First-principles data

According to HSE06 hybrid DFT, a normal Si–Si bond plus one extra S atom near the interface of SiO2 with Si0.75Ge0.25(001) pseudomorphically strained to Si (1.6 Å into the Si0.75Ge0.25 from interface 1) (remark: one site in one model; shallow levels aren't counted) has a q (E_VBM ≤ E_F ≤ E_CBM, Si0.75Ge0.25) of 0.00 e.